{"compound": "gaseous MoCl3(NEt2)", "system": "name: trichloro(diethylamido)molybdenum", "method": "binary-encounter-Bethe (BEB) theory on G0W0 levels//ωB97X-D3(BJ)", "remark": "not checked against measurements", "total electron ionization cross section at 10 eV [Å²]": 0.273, "total electron ionization cross section at 12 eV [Å²]": 1.15, "total electron ionization cross section at 15 eV [Å²]": 4.69, "total electron ionization cross section at 20 eV [Å²]": 11.5, "total electron ionization cross section at 30 eV [Å²]": 20.9, "total electron ionization cross section at 50 eV [Å²]": 28.3}
{"compound": "non-crystalline InGaZnO4 formed by cooling at 270 kelvin per picosecond", "system": "In atom (bonded to 6 O; 3.84 Å from the defect) at interstitial H (charge +1; as a hydroxyl; nearest metals Ga at 2.4 Å, Zn at 2.5 Å, Ga at 3.2 Å, Ga at 3.3 Å and In at 3.4 Å)", "method": "r2SCAN", "remark": "such values missed their lab check, which had only other elements; a learned potential made the glass", "¹¹⁵In NQCC (C_Q) [MHz]": -179, "quadrupolar asymmetry": 0.16}
{"compound": "bare monoclinic ZrO2(001)", "system": "ordered monolayer of the phosphonic acid C10H6F17O3P (R-PO(OH)2 → RPO3H* + H*, R = 1H,1H,2H,2H-perfluorodecyl, H* on a surface anion), 1.86 molecules per nm², 1 per cell", "method": "BEEF-vdW on rev-vdW-DF2 geometries", "remark": "this kind of calculation missed its lab check; such changes were mostly too negative; the surface may rebuild to a lower form; protons moved, so the layer isn't quite the equation's product; includes a rearrangement of the surface; the reference surface relaxed to a lower form", "work function change upon coating (vacuum level shift, no band bending) [eV]": -0.53}
{"compound": "CuInP2S6-type monolayer of AgBiP2Se6 at the transition state of uniform reversal with its dipole opposite to the polar form's", "system": "the polar form is taken with its dipole pointing up, in an applied vertical field D/ε0, positive upward, atoms held fixed", "method": "r2SCAN+rVV10", "remark": "not checked against measurements", "energy relative to its polar form at 2 V/nm [meV per 10-atom cell]": 4.99}
{"compound": "HN(CH3)2 adsorbed on the Al/Ru-terminated RuAl(110) surface", "method": "detailed balance with unit sticking on r2SCAN+rVV10//rev-vdW-DF2", "remark": "the same calculation in rev-vdW-DF2 missed its lab check on binding energies; the slab's lower magnetic state isn't used", "log10 of the rate constant for desorption in s⁻¹ at 200 °C": 2.8, "log10 of the rate constant for desorption in s⁻¹ at 300 °C": 5.2, "log10 of the rate constant for desorption in s⁻¹ at 400 °C": 6.9}
{"compound": "amorphous In-Zn oxide (In:Zn = 5:1)", "system": "In atom (with a share of the trapped electrons; neighbours O at 2.12, 2.14, 2.17 and 2.19 Å; nearest metal In at 3.05 Å; 2.12 Å from the defect) at an O vacancy (charge 0; the missing O was bonded to 2 In and 1 Zn; nearest metals In at 1.2 Å, In at 2.1 Å, Zn at 2.2 Å, Zn at 3.1 Å and In at 3.4 Å)", "method": "LAK ΔSCF on r2SCAN geometries", "remark": "not checked against measurements; a learned potential made the glass", "In 3d binding energy relative to the average for indium in the defect-free film [eV]": -0.22}
{"compound": "TiN(001)/a-SiO2/TiN(001) stack with 1.7 extra O atoms per nm²", "system": "O atom (bonded to 2 Si at 1.61 to 1.66 Å with an angle of 138°; 2.4 Å from the defect's centre; 3.7 Å into the amorphous SiO2 from the electrode's outer plane) at an O vacancy (1.9 Å into the amorphous SiO2 from the electrode's outer plane) in a stack", "method": "LAK ΔSCF on r2SCAN geometries", "remark": "atoms' shifts narrowly missed their lab check; one small model of the interface; the shift's zero is unsure by a few tenths of an eV", "O 1s core-level shift relative to the mean binding energy 3 to 5.5 Å from the metal in defect-free amorphous SiO2 [eV]": -0.99}
{"compound": "In-Ga-Zn oxide (amorphous, 10:1:1 metal atomic ratio)", "system": "Ga atom (bonded to 4 O; to 5 O without the defect; 3.58 Å from the defect) at interstitial H (charge -1; as H on metal; nearest metals In at 1.8 Å, Zn at 2.2 Å, In at 2.8 Å, In at 3.2 Å and In at 3.2 Å)", "method": "LAK on r2SCAN geometries", "remark": "such values missed their lab check; a learned potential made the glass; usually not the lowest form at this charge; includes a lasting rearrangement of the glass", "⁷¹Ga quadrupolar coupling constant C_Q [MHz]": 21.5}
{"compound": "HfO2", "space_group": "Pca21", "system": "Sr on Hf's site next to Sr on Hf's site, in its lowest form at each charge", "method": "DD-r2SCAN", "remark": "the supercell may bias an open shell's anisotropy; not checked against measurements", "strain derivative of the formation energy in charge state 0 under tensile biaxial strain in the (001) plane [meV/%]": -462, "strain coefficient of the formation energy for uniaxial stress along [100], tension positive, charge state q = 0 [meV/%]": -95}
{"compound": "Ge(111), with one H on each top Ge atom", "system": "etch step (*Ge)SiH(OH)2 + HCl(g) → *GeH + SiHCl(OH)2(g) (HCl breaking the last Si-Ge back bond), 1.25 nm² cell", "method": "HSE06-D3(BJ)//r2SCAN+rVV10", "remark": "its k-points omit Γ, so the gap may be too wide", "theoretical thin-slab energy gap before the reaction step, taking surface states into account [eV]": 1.82, "E_HOMO − E_vac of the slab before reaction [eV]": -5.21, "vacuum-referenced lowest unoccupied eigenvalue of the slab prior to the step [eV]": -3.40, "theoretical band gap of the thin slab at the transition state, including surface states [eV]": 1.83, "theoretical gap between the highest occupied and lowest unoccupied levels of the thin slab, surface states included, after the step and loss of any gaseous product [eV]": 1.82, "E_HOMO − E_vac of the slab (after the step, any gaseous product desorbed) [eV]": -4.87}
{"compound": "entrance-channel complex of the gas-phase Sc(CH3)Br2 + Al(CH3)3 → Sc(CH3)2Br + Al(CH3)2Br exchange reaction", "system": "singlet", "method": "PBE0-D3(BJ)//ωB97X-D3(BJ)", "remark": "not checked against measurements", "relative enthalpy at 298 K (vs. separated reactants) [kJ mol⁻¹]": -173.1}
{"compound": "Si dangling bond backed by Si_2O, with added OH, in the interface region of SiO2 on a Si(001) substrate", "system": "1.3 Å into the Si from interface 1", "method": "HISS", "remark": "one site in one model; the site was built around H, so may be tight; a lower structure may be missing; its depth differs with its charge; not checked against measurements", "energy released on binding a free OH radical (positive if bound), charge 0 throughout [eV]": 5.26, "ΔEb (positive if bound) relative to a free OH radical for EF = E_VBM(Si) [eV]": 4.86, "OH-radical binding energy, positive if bound, Fermi level at the gap center of Si [eV]": 5.26, "OH-radical binding energy, positive if bound, Fermi level at the conduction-band bottom of Si [eV]": 5.26}
{"compound": "initially bare bixbyite In2O3(111) surface at an adsorbed HCl coverage of 6.8 nm⁻²", "system": "removal of one surface atom as H2O(g), 1.78 nm² cell", "method": "r2SCAN+rVV10", "remark": "not checked against measurements; a rebuilt layer, which a real surface needn't reach; an upper bound", "energy of removal at the most favourable site found, using surface ligands where any are needed [eV]": 1.38}
{"compound": "interstitial N near the interface of SiO2 on Si3N4", "system": "1.7 Å into the amorphous SiO2 from interface 1, bonded to 3 Si at charge +1, bonded to 2 Si at charge -3", "method": "HSE06", "remark": "one site in one model; one charge is only metastable; includes a wider rearrangement of the stack; the defect moves or rebonds away from this site; not converged with the cell's size; this method missed its lab check", "thermodynamic transition level ε(+1/0) relative to the valence band maximum of amorphous Si3N4 [eV]": -0.11, "E_CBM(a-Si3N4) − ε(+1/0) [eV]": 4.56, "thermodynamic transition level ε(+1/0) relative to the valence band maximum of amorphous SiO2 [eV]": 2.30, "E_CBM(a-SiO2) − ε(+1/0) [eV]": 5.18}
{"compound": "monolayer H-MoTe2 on a polar CuBiP2S6 monolayer", "system": "√3×√3 on 1×1 cells, rotated by 30°, the polar layer strained to fit, the polar layer's dipole away from H-MoTe2, which lies on its side without the Cu", "method": "optB86b-vdW", "remark": "not checked against measurements", "valence band edge referenced to the upper vacuum level [eV]": -5.037, "conduction band edge Ec relative to the vacuum level on the upper side [eV]": -4.134}
{"compound": "elementary step Al(C2H5)F* → Al(C2H5)* + F* on D0₂₃-type ZrAl3(110) with Al termination", "method": "r2SCAN+rVV10//rev-vdW-DF2", "remark": "the same calculation in rev-vdW-DF2 missed its lab check", "barrier height from the adsorbed reactant to the transition state [eV]": 0.49}